Simulation summary

monoclinic ZrO2, Cr dopant on a Zr site, charge +1, spin 1/2, about C1 symmetry, nucleus: Zr with 7 O at 2.06 to 2.31 Å, 3.33 Å from the atom with the most spin
functional: DD-PBE0 on HSE06 geometries
remark: hardly checked against measurements for such a metal; the isotropic part is numerically unsure by about 3 MHz; the isotropic part lacks core polarization
isotropic ⁹¹Zr hyperfine coupling a: -9.60 MHz